Task: estimate the r²SCAN result for the H interstitial solute at the 70° (10 -6 -4 1)/(8 -6 -2 -9) asymmetric GB in hcp-Ru (site no. 1 of 112 in order of increasing energy from a machine-learning potential, 0.99 solutes per nm²) (remark: not checked against measurements).
Answer: ΔE_seg (reference: solute at its most stable site in bulk Ru, negative = favourable) -0.42 eV